DFT results

compound; symmetry; case; theory; result
rhombohedral Zn2SnGeO6; #146; (0001) biaxial strain, ε = +0.75%; rigid-ion Morse (force field); "energy relative to the unstrained structure 1.486 meV/atom; mean in-plane stress (negative in compression) 3.015 GPa"
orthorhombic VIrSi2; #26; (001) biaxial strain, ε∥ = -3%, ε⊥ = 0; PET-MAD-S 1.6 (machine-learned potential); "energy relative to the unstrained structure 39.48 meV/atom; mean in-plane stress (negative in compression) -16.80 GPa"
trigonal WMoC; #156; -1.5% axial strain in the [1-100] direction; PET-OMat-S (machine-learned potential); "energy relative to the unstrained structure 3.530 meV/atom; uniaxial stress (tension positive) -5.886 GPa"
tetragonal Nb3MoCo12; #123; (001) biaxial strain, ε∥ = +2%, ε⊥ = 0; SevenNet-0 (machine-learned potential); "energy relative to the unstrained structure 12.96 meV/atom; mean in-plane stress (negative in compression) 8.113 GPa"